| Formula | Space group | Functional | Calculated lowest direct bandgap [eV] | Direction-averaged hole mass m_h (harmonic mean) [m₀] |
|---|---|---|---|---|
| C₁₂H₆Te₆ | C2/c, #15 | HSE06+D3(BJ) | 1.542 | 0.889 |